DFT results

When Zr at an Nb site in a-Ni60Nb40 (mean over sites) is calculated with DFT-r2SCAN (remark: this method missed its lab check; a learned potential made the glass; only 2 sites gave a value; sites were chosen for an easy hop of the host's atom), the Q − Q_self for the vacancy hop, with Nb as the self-diffusing atom (barrier difference less binding) is -0.64 eV.